Formula  Space group  Case  Theory  Remark  ¹⁷⁷Hf Fermi contact hyperfine interaction [MHz]  Axial part (A∥ − A_iso)/2 of the ¹⁷⁷Hf hyperfine tensor [MHz]
HfO2 (hafnium dioxide)  Pca21  pair made of H at an interstitial site and a N-for-O substitution, charge +1, spin 1/2, on the O site with 3 Hf at a mean 2.10 Å, about C1 symmetry, nucleus: Hf with 6 O at 2.03 to 2.25 Å and 1 N at 2.22 Å, 2.22 Å from the atom with the most spin  r2SCAN on HSE06 geometries  this charge is never the stable one; the electron may be partly the host's own; the isotropic part lacks core polarization  -8.34  0.76